Calculated properties

Q: What does r2SCAN on HSE06 geometries give for the yttrium-zinc pair (Y_Al–Zn_Al) in wurtzite aluminium nitride (P6₃mc, #186) (charge 0, spin 1/2, about Cs symmetry, nucleus: N with 4 Al at 1.89 to 1.90 Å, 2.99 Å from the atom with the most spin, mean of 2 alike) (remark: in a test radical the isotropic part was over 25% off the all-electron value)?
A: The ¹⁴N isotropic hyperfine coupling constant is 1.93 MHz and the axial part b of the ¹⁴N hyperfine interaction (A∥ = a_iso + 2b) is 1.29 MHz.